Computed values

r2SCAN run on Si (Fd-3m) doped with 1.56 at.% substitutional Bi (7.7×10²⁰ cm⁻³), regularly spaced neutral dopants, constrained to the pristine r2SCAN cell (remark: not checked against measurements) finished: change from spin-orbit coupling in the Fermi level's depth in the band (undoped host with as many electrons in rigid bands) = 0.000 eV
PBEsol ΔSCF on r2SCAN+rVV10 geometries run on H/Si0.5Ge0.5(100)-(2×1) with two H per dimer, one on each atom, C atom (in C2H2F3O2; bonded to 3 F and C) of reacted CF3COOH (turned into C2H2F3O2 (with H from the slab, on Si)), surface coverage 0.82 nm⁻² (remark: not checked against measurements; one random arrangement of the alloy; other products may be lower) finished: core-level C 1s binding-energy shift (relative to C bonded to 3 F and C in gaseous CF3COOH) = -2.07 eV
r2SCAN with HSE06 band edges run on α-Si3N4, substitutional potassium on the silicon site, Wyckoff 6c, CN = 4 (N), d_avg = 1.74 Å, growth conditions minimizing the formation energy, with μ_K − μ_K(element) = -0.49 eV and μ_Si − μ_Si(element) = -1.6 eV (remark: not converged with the cell's size; an unsure finite-size correction; not checked against measurements) finished: formation energy with Fermi level at valence band top (charge -3) = 15.40 eV
ωB97M-V//PBE0-D3(BJ) run on the gas-phase reaction Cu(acac)2 → Cu(acac)(CH3) + CH3C(O)CHCO, acac: acetylacetonate (remark: this method missed its lab check on main-group barriers; the saddle lies below the separated products; a bond opens before this saddle, over an unknown barrier) finished: activation enthalpy at 298 K (one step) = 231.9 kJ/mol
HSE06+D3(BJ)//r2SCAN+rVV10 run on single Ir adatom on clean AlN(10-10), unreacted adsorbed state (remark: the same calculation in r2SCAN+rVV10 missed its lab check) finished: binding energy against the free atom (positive if bound) = 3.74 eV
ωB97X-D3(BJ) run on gaseous Rh(EtCp)(SiH3)2(CO) finished: dipole moment = 3.89 D
r2SCAN with semicore states run on amorphous indium gallium zinc oxide with an atomic ratio of In:Ga:Zn = 2:1:1, O atom (bonded to 3 In and 1 Zn at 2.02 to 2.21 Å), defect-free, melt-quenched sample 1 (remark: such values missed their lab check; a learned potential made the glass) finished: quadrupole coupling C_Q of ¹⁷O = 1.98 MHz
r2SCAN run on C_Si defect near the polar-face SiO2/4H-SiC interface, 0.8 Å into the 4H-SiC from interface 1, the Si face, (0001), of 4H-SiC against SiO2, at a site bonded to 3 C + 1 O, Fermi level at the VBM of 4H-SiC, against graphite and Si (remark: one site in one model; not converged with the cell's size; not checked against measurements) finished: formation energy (charge -2) = 9.89 eV
transition-state theory on ωB97M-V//r2SCAN+rVV10 run on a-Ta2O5 (4.7 OH/nm²), reaction O-H* + RuCp2 → O-Ru(C5H5)* + CpH (RuCp2 = bis(cyclopentadienyl)ruthenium), A = 1.27 nm², P = 10 Pa (remark: r2SCAN+rVV10 missed its lab check on sticking probabilities; one patch of a glass that a learned potential made; the slab has a lower form) finished: Arrhenius activation energy of the reaction from the adsorbed state (250 °C) = 1.57 eV, log10 of the rate constant of the reaction from the adsorbed state in s⁻¹ (250 °C) = -3.0, log10 of the reverse rate constant in s⁻¹ (250 °C) = 9.3, log10 of the reaction probability per collision (250 °C) = -11.9
PBEsol run on LuGe2 [Cmcm] (remark: not checked against measurements) finished: electron-phonon coupling constant λ = 0.499, transport electron-phonon coupling constant λ_tr (along a) = 0.555, transport electron-phonon coupling constant λ_tr (along b) = 0.499, transport electron-phonon coupling constant λ_tr (along c) = 0.540, logarithmic average phonon energy ω_log = 13.8 meV
ωB97M-V//ωB97X-D3(BJ) run on gas-phase cleavage of MoCl4(OH)⁺ into MoCl4 and OH with charge retention on OH (remark: not checked against measurements) finished: dissociation energy at 0 K = 6.14 eV
r2SCAN molecular dynamics run on chlorinated monoclinic HfO2(-111), with 2.3 terminal Cl and 6.9 bridging Cl per nm², recoil ejection of Cl from the surface, Cl atom 0.69 Å below the topmost atom, with 2 Cl-Hf bonds to the surface, 6.276 eV recoil along the outward surface normal, 1.31 nm² cell, 0 K, single trajectory finished: force pulling the Cl back (at 9.17 fs) = 2.36 eV/Å, force pulling the Cl back (at 19.6 fs) = 2.37 eV/Å, force pulling the Cl back (at 29.52 fs) = 1.94 eV/Å, force pulling the Cl back (at 43.26 fs) = 1.46 eV/Å, force pulling the Cl back (at 59.35 fs) = 1.07 eV/Å, force pulling the Cl back (at 77.29 fs) = 0.75 eV/Å
ωB97M-V/SMD//B3LYP-D4 with 12 explicit outer waters run on [Ce(SO4)2(H2O)5](aq), capped square antiprismatic, singlet, ligand bound by 4 sulfuryl O; ligand, in any protonation state: sulfate finished: total intrinsic atomic orbital charge on the outer waters = 0.34 e
HSE06 run on Si, nickel at a substitutional site, charge -1, spin 1/2, about Cs symmetry, nucleus: Si with 4 Si at 2.36 Å, 5.98 Å from the atom with the most spin, mean of 2 alike (remark: not the lowest state that a search found; the ground state is unsure; the isotropic part lacks core polarization) finished: isotropic ²⁹Si hyperfine coupling a = -20.0 MHz, axial ²⁹Si hyperfine coupling b (A∥ = a + 2b) = -2.94 MHz
scalar-relativistic CCSD(T) run on isolated neutral Cr–Kr atom pair, lowest-lying state found, measured from the free-atom dissociation limit (remark: not checked against measurements) finished: interaction energy (1.8 Å apart) = 5.463 eV, interaction energy (2 Å apart) = 2.630 eV, interaction energy (2.2 Å apart) = 1.230 eV, interaction energy (2.4 Å apart) = 0.599 eV, interaction energy (2.6 Å apart) = 0.309 eV, interaction energy (2.8 Å apart) = 0.167 eV
RPBE//rev-vdW-DF2 run on surface reaction RuO(C2H5)F3_ads → RuOF3_ads + C2H5_ads over Ru(0001) (remark: further bonds break past the saddle) finished: activation barrier from the adsorbed reactant = 0.70 eV
PBEsol on r2SCAN geometries run on Ru on Ta's site in amorphous Ta39Al14N47, mean over sites (remark: not checked against measurements; a learned potential made the glass; some hops don't start from their lowest state; sites were chosen for an easy hop of the host's atom) finished: binding energy to a neighbouring Ta vacancy (positive if they attract) = -0.48 eV, barrier to hop into a neighbouring Ta vacancy = 1.14 eV, activation energy of the vacancy hop relative to Ta's own (barrier difference less binding) = 0.07 eV
optB88-vdW//rev-vdW-DF2 run on the reaction MoOF4* + AlH2* → MoOF3* + AlH2F* on Mo(110) (remark: the same calculation in rev-vdW-DF2 missed its lab check) finished: activation barrier from the separately adsorbed reactants = 0.27 eV
ωB97M-V/C-PCM//B3LYP-D4 run on aqueous-phase scission of the silicon–nitrogen bond in Si(OH)3-N(CH3)2 (a molecular model for SiCN) by HF, explicit solvation by 3 further H2O, 1 mol dm⁻³ etchant, by an associative mechanism (remark: this method missed its lab check; the change with temperature is unreliable; ωB97M-V's Si-N barriers are far below those from measured etch rates) finished: log10 of the Eyring rate per bond in s⁻¹ (80 °C, 1 mol/L of etchant) = 10.4
transition-state theory with Eckart tunneling on PW6B95-D3(BJ)//ωB97X-D3(BJ) run on the gas-phase protolysis ZrF4 + HCl → ZrClF3 + HF (remark: the same calculation in ωB97M-V missed its lab check on rates) finished: log10 of the rate constant in cm³ molecule⁻¹ s⁻¹ (100 °C, high-pressure limit) = -15.3, log10 of the rate constant in cm³ molecule⁻¹ s⁻¹ (200 °C, high-pressure limit) = -14.7, log10 of the rate constant in cm³ molecule⁻¹ s⁻¹ (300 °C, high-pressure limit) = -14.3, log10 of the rate constant in cm³ molecule⁻¹ s⁻¹ (400 °C, high-pressure limit) = -14.0
HSE06 on r2SCAN geometries run on amorphous indium gallium zinc oxide with an atomic ratio of In:Ga:Zn = 1:3:2, O atom (bonded to 3 Ga; 3.29 Å from the defect) at an O vacancy holding two H (charge 0; as two H on metals; the missing O was bonded to 1 In, 1 Ga and 2 Zn; nearest metals Zn at 1.7 Å, Ga at 1.9 Å, Zn at 2.3 Å, In at 2.4 Å and Zn at 3.5 Å) (remark: such values missed their lab check; a learned potential made the glass; the sign means little, as η is near 1) finished: quadrupole coupling C_Q of ¹⁷O = 4.87 MHz
HSE06-D3//r2SCAN+rVV10 run on SiMe2(NMe2)2 adsorbed on bare α-MoO3(010), coverage 0.77 per nm², reacted: split into SiC5H15N2 (on Mo and O) and CH3O (with O from the surface, unbound), 1 Si-C bond opened (remark: not checked against measurements; other products may be lower) finished: reactive adsorption energy from the gas (negative if exothermic) = -1.40 eV
r2SCAN run on tetragonal Hf0.5Zr0.5O2 in P42/nmc with V at 12.5% of the cation sites and cation vacancies at 3.12% of the cation sites for charge neutrality, 0 GPa, Zr14Hf13V4O64 quasirandom supercell, single configuration (remark: not checked against measurements; the tetragonal cell is distorted, and is tetragonal only on average) finished: mean optical permittivity = 5.05
r2SCAN+rVV10 run on bare germanium (001) wafer surface, 2×1 reconstructed, reaction SiCl2(g) → SiCl2* (addition to dangling bonds; the Si atom bridges the two sites) at the two atoms of one dimer (bare Ge and bare Ge), surface cell area 2.56 nm² (remark: this method missed its lab check on barriers; no saddle was found; the barrier from the intact adsorbed state is unknown) finished: activation barrier (from the start of the path) = 0.00 eV